Computed values

4H-carborundum, Rh replacing Si, 4H, hexagonal silicon site, +1 charge state, defect density 1e20 cm⁻³, electron-phonon scattering neglected, isotropic average by PBEsol (partly with r2SCAN force constants) + T-matrix and Boltzmann transport (remark: the same calculation in r2SCAN missed its lab check on dopants that give free carriers; from a small supercell, whose images affect the defect strongly) => lattice thermal conductivity at room temperature with defect scattering from the mass difference only 174 W m-1 K-1